DFT results

1. tetragonal NiCo3Mn4(1 1 0) slab (P4/mmm), thickness t = 10.0 Å: DFT-HSE06 workfunction 4.1 eV
2. tetragonal Ni4YbP2(0 0 1) slab (P4_2/mnm), thickness t = 8.8 Å: r²SCAN+rVV10 workfunction 4.2 eV
3. tetragonal Pd3Co(1 0 0) slab (I4/mmm), thickness t = 3.8 Å: DFT (LDA) workfunction 5.3 eV
4. hexagonal InSc4C2S(11-20) slab (P-6m2), thickness t = 6.7 Å: DFT (LDA) workfunction 3.4 eV
5. Ru2Co2NiAl5, (11-20) film, about 8 Å thick (on the ordered crystal's own axes), with Si for the outermost Al: DFT-HSE06 (remark: doubtful) workfunction 4.9 eV
6. hexagonal Y2TeS(11-20) slab (P6_3/mmc), thickness t = 10.0 Å: r²SCAN+SOC workfunction 2.9 eV
7. hexagonal CuSc3Mg3Ge2(10-10) slab (P-62m), thickness t = 18.1 Å: DFT-PBEsol workfunction 3.3 eV
8. Hf5TaFe4 (P4/mmm), (110) surface, 8.8 Å film: DFT-HSE06 workfunction 4.4 eV